Na2NiS2 (Ibam) / PBEsol (remark: not the ground state; without LO-TO splitting) / ω_max(Γ): 330 cm-1
ZrFe2Sn (Fm-3m) / PET-OMat-S (machine-learned potential) (remark: without LO-TO splitting) / ω_max(Γ): 227 cm-1
Sn2HfCl8 (C2/m) / HSE06 / calculated min. direct gap: 3.860 eV
Co3CuNi4 (Cm) / PBEsol / net spin moment: 0.91 μB per atom
LaCu2Ga (P63/mmc) / r2SCAN / calculated E_gap: 0.00 eV
Mo4VCo5 (P4/mmm), cell parameters taken from Nb4VCo5 / PBEsol / calculated E_gap: 0.00 eV
TiSn2Pt2S10 (P3m1) / r2SCAN+rVV10 / ρ_calc: 5.358 g/cm³ / nearest-neighbor distance averaged over all atoms: 2.468 Å / lattice parameter a: 3.571 Å / c: 27.96 Å / avg. NN distance at the S site (3 neighbors): 2.468 Å
In3Al2Sb3As2 (Cm), biaxial ε∥ = -1%, (001) plane / HSE06 / maximum distance from In to its first-shell neighbors: 2.813 Å / strain perpendicular to the (001) plane: 0.825 %
BiSbO2Se (Cmmm), -0.75% biaxial strain in the (001) plane / B3PW91 / calculated E_gap: 0.92 eV
Mn3Fe3PtNi (P4mm) / PET-OMat-S (machine-learned potential) / polycrystalline shear modulus in the Voigt-Reuss-Hill approximation: 76.34 GPa / modulus of elasticity (Hill average): 164.3 GPa / C11: 113.9 GPa / C12: 32.82 GPa / C13: 41.22 GPa / C33: 124.0 GPa
Ti2TaNbCo12 (P4/mmm), ε = +1.6% along [100], all other strain components zero / MS1 / calculated E_gap: 0.00 eV
Fe4Co3Pt (I4/mmm) / r2SCAN / density of states within about 0.2 eV of the Fermi energy: 0.558 states/eV per atom / DOS spin polarization near EF: -55.74 % / largest local spin magnetic moment μ_spin: 2.993 μ_B
niobia (Nb2O5) (Pnma) / PBEsol / lattice parameter a: 10.26 Å / length of lattice vector b: 3.786 Å / c: 10.02 Å / ρ_calc: 4.541 g/cm³ / nearest-neighbor distance averaged over all atoms: 1.849 Å [expt.: Nb2O5 (phase not stated): density 4.568 g/cm³ (single crystal, specific gravity, crystals from hydrosulphate fusion)]
C27H20OS2 (P-1) / LDA / harmonic average of the effective mass of holes over crystal directions: 5.243 m0
RuNi3Co3Al (R3m) / r2SCAN / density of states within about 0.2 eV of the Fermi energy: 1.014 states/eV per atom / DOS spin polarization near EF: -57.10 % / largest local spin magnetic moment μ_spin: 1.897 μ_B
InGaN2 (P3m1) / PBEsol / volume per atom: 13.4 Å³ per atom